DFT results

Q: What does r²SCAN give for CaAu$_2$ (space group Imma)?
A: The magnetic moment is 0.00 μB per atom.

Q: What does r2SCAN+rVV10 give for Ba$_3$VAs$_3$O (space group Pnma)?
A: The magnetic moment is 0.00 μB per atom.

Task: estimate the HSE result for Zn2SnGeN4 (space group Pmn21).
Answer: magnetic moment 0.00 μB per atom

Task: estimate the r²SCAN result for HfPd$_{12}$Pb$_3$ (space group P4/mmm).
Answer: magnetic moment 0.00 μB per atom